Within PBEsol on rescaled r2SCAN geometries, a freestanding nanowire (growth direction [100], diameter 2.11 nm) of aluminum in Fm$\bar{3}$m, #225 (88 atoms per unit cell) (remark: this method missed its lab check on elements' work functions) is found to have a WF of 4.25 eV.
An inhibitor layer of diethyl sulfide (bound by Et2S → C2H5S* + C2H5*) on bare Mo(110) surface (A = 1.54 nm², θ = 0.7 molecules nm⁻²) was studied in r2SCAN+rVV10, where its surface work function equals 3.83 eV.